| crystal | space group | case | theory | E_vac − EF [eV] |
|---|---|---|---|---|
| MnTmGe | Pnma | (112) slab | DFT-r2SCAN | 3.8 |
| Ba19Ga9N9 | C2/m | (51-1) surface | r²SCAN+rVV10 | 2.1 |
| RuLa3 | Pnma | (001) slab | DFT-r2SCAN | 3.0 |
| NiPt2Ge | Fmmm | (101) slab, non-spin-polarized | DFT-r2SCAN | 5.0 |
| SnNb5 | Cmmm | (131) slab | DFT-r2SCAN | 4.5 |
| Ga8CoY2 | P4/mmm | (113) slab, non-spin-polarized | DFT-r2SCAN | 4.1 |
| Nb3O | R-3c | (10-14) surface | DFT-r2SCAN | 3.6 |
| SnTa8Ti7C16 | P-1 | (301) slab | DFT-r2SCAN | 3.7 |
| Bi2AsS | R-3m | (10-11) slab | r²SCAN+rVV10 | 4.2 |
| AgLaSb2 | P4/nmm | (101) slab | r²SCAN+rVV10 | 4.5 |
| dicobalt germanide (Co2Ge) | Pnma | (100) slab | DFT-r2SCAN | 4.5 |
| Zn4Pt2Na | P42/mnm | (110) slab | DFT-r2SCAN | 4.3 |
| FeMo4B3 | I4/mcm | (001) slab | DFT-r2SCAN | 4.7 |
| Fe2MoB4 | Immm | (114) slab | DFT-r2SCAN | 4.6 |
| SnInCo2 | Fm-3m | (331) slab | DFT-r2SCAN | 4.4 |
| Pd4YSi2 | P42/mnm | (201) slab | DFT-r2SCAN | 4.2 |